transition-state theory on optB88-vdW//r²SCAN+rVV10 (no better than guessing on published processes) predicts that the initial uptake of bis(2,4-dimethylpentadienyl)ruthenium with no inhibitor on Si(100)-(2×1), with one H on each dimer atom versus amorphous SiO2 with 4.1 OH per nm² (precursor at 10 Pa) (remark: r2SCAN+rVV10 missed its lab check on sticking probabilities; first steps on ideal surfaces, not a film's selectivity; one patch of a glass that a learned potential made; the limits are for a further step that takes 1 s or no time; the slab has a lower form; this approach missed its lab check on selectivity; uptake on H-terminated Si may be too low; uptake on SiO2 is rough) has a lower-bound log10 uptake selectivity (rate on H-terminated Si over rate on SiO2) at 150 °C of -14.1 and an upper limit of log10 selectivity (ratio of uptake rates) for H-terminated Si over SiO2 at 150 °C of -8.1.